Relaxed structures from a DFT study of Hf on Al's site next to Hf on Al's site in AlN (P63mc)

They can include metastable forms, forms that only their symmetry keeps from distorting, and reference structures, such as a clean host or a free molecule. Many lattices were held, and may come from another functional. Learned potentials proposed many of the starting structures, and made any amorphous part.

A supercell with the defect (78 Al, 2 Hf and 80 N atoms, charge -2), relaxed in r2SCAN:
160
Lattice="-12.4285 0 0 6.2142 -5.3817 9.9579 -1.5536 13.4542 0" pbc="T T T"
Al -12.434 1.797 0.011
Al -9.315 1.791 0.008
Al -10.873 4.482 0.007
Al -7.763 4.483 0.016
Al -4.662 4.482 0.013
Al -1.559 4.483 0.007
Al -12.429 7.149 0.02
Al -9.316 7.16 0.024
Al -6.213 7.171 0.03
Al -3.113 7.161 0.022
Al -10.887 9.842 0.019
Al -1.543 9.843 0.018
Al -7.769 9.872 0.01
Al -4.661 9.872 0.01
Al -9.308 12.557 0.008
Al -6.214 12.56 0.004
Al -3.122 12.56 0.006
N -10.876 -0.889 1.899
N -7.753 -0.887 1.918
N -4.66 -0.893 1.906
N -1.569 -0.886 1.916
N -9.315 1.791 1.902
N -6.211 1.78 1.881
N -3.113 1.791 1.895
N -0.005 1.799 1.908
N -10.876 4.477 1.9
N -7.768 4.484 1.907
N -4.658 4.485 1.905
N -1.554 4.478 1.899
N 0 7.15 1.921
N -9.32 7.169 1.917
N -6.213 7.168 1.932
N -3.107 7.168 1.915
N -1.556 9.85 1.923
N -10.873 9.851 1.924
N -7.769 9.876 1.898
N -4.659 9.875 1.898
Al -10.875 0.893 2.484
Al -7.763 0.9 2.502
Al -4.662 0.898 2.5
Al -1.558 0.9 2.497
Al -9.325 3.58 2.495
Al -6.213 3.568 2.467
Al -3.104 3.58 2.494
Al -0.001 3.588 2.501
Al -10.876 6.266 2.502
Al -7.778 6.272 2.527
Al -4.649 6.272 2.525
Al -1.551 6.266 2.501
Al -9.317 8.974 2.496
Al -6.214 8.984 2.487
Al -3.112 8.972 2.495
Al 0 8.954 2.493
Al -10.876 11.663 2.467
Al -7.766 11.666 2.503
Al -4.663 11.666 2.502
Al -1.554 11.661 2.464
N -6.214 3.527 4.323
N -6.215 8.999 4.346
N -9.323 -1.783 4.382
N -6.212 -1.779 4.398
N -3.108 -1.782 4.398
N 0.001 -1.788 4.377
N -7.771 0.902 4.401
N -4.657 0.899 4.4
N -1.549 0.9 4.393
N 1.548 0.9 4.386
N -9.33 3.578 4.367
N -3.098 3.575 4.367
N 0 3.589 4.397
N -7.819 6.28 4.425
N -4.609 6.279 4.423
N -1.54 6.269 4.386
N 1.541 6.27 4.388
N -9.318 8.997 4.384
N -3.111 8.994 4.383
N 0.001 8.968 4.398
Al -7.774 -0.889 4.983
Al -4.659 -0.889 4.994
Al -1.547 -0.895 4.976
Al 1.55 -0.893 4.97
Al -9.327 1.799 4.99
Al -6.215 1.789 5.016
Al -3.103 1.798 4.994
Al 0.002 1.797 4.983
Al -7.714 4.439 4.979
Al -4.715 4.439 4.979
Al -1.566 4.481 4.988
Al 1.566 4.482 4.988
Al -9.366 7.21 4.984
Al -6.214 7.162 4.97
Al -3.062 7.208 4.982
Al 0 7.172 4.991
Al -7.758 9.873 4.991
Al -4.672 9.87 4.99
Al -1.553 9.876 4.98
Al 1.552 9.881 4.981
N -6.214 7.589 6.745
N -7.935 4.156 6.802
N -4.494 4.154 6.802
N -2.967 7.281 6.835
N 2.966 7.29 6.84
N 0.019 -3.558 6.878
N -6.255 -3.487 6.888
N -3.068 -3.492 6.888
N 3.088 -3.541 6.879
N -7.788 -0.864 6.883
N -4.658 -0.873 6.894
N -1.522 -0.892 6.88
N 1.54 -0.901 6.875
N -3.051 1.717 6.892
N 3.048 1.722 6.888
N -6.215 1.79 6.907
N 0.003 1.795 6.889
N -1.524 4.484 6.892
N 1.524 4.488 6.893
N 0 7.181 6.881
Hf -7.605 6.113 7.277
Hf -4.823 6.11 7.279
Al 0.009 -1.797 7.473
Al 3.099 -1.77 7.469
Al -6.236 -1.731 7.476
Al -3.086 -1.739 7.477
Al -7.775 0.927 7.475
Al -4.661 0.924 7.48
Al -1.52 0.871 7.485
Al 1.527 0.864 7.483
Al -2.995 3.485 7.505
Al 2.994 3.487 7.503
Al 0.001 3.59 7.483
Al -6.215 3.688 7.487
Al -1.541 6.298 7.472
Al 1.542 6.301 7.472
Al -3.094 9.001 7.463
Al 0.004 8.974 7.456
Al 3.09 9.012 7.467
Al -6.216 9.173 7.505
N -4.662 -4.466 9.393
N -1.551 -4.48 9.37
N 1.556 -4.485 9.362
N 4.656 -4.472 9.376
N -6.217 -1.783 9.378
N -3.1 -1.786 9.38
N 0.002 -1.795 9.378
N 3.101 -1.79 9.373
N -4.651 0.888 9.385
N -1.541 0.889 9.387
N 1.543 0.887 9.385
N 4.649 0.888 9.382
N -6.215 3.53 9.44
N -3.086 3.561 9.398
N 0 3.579 9.388
N 3.084 3.562 9.397
N -1.542 6.278 9.375
N 1.542 6.279 9.375
N -7.814 6.256 9.469
N -4.616 6.255 9.47
Al -6.215 7.125 9.919
Al 0.002 -3.597 9.951
Al 3.103 -3.587 9.957
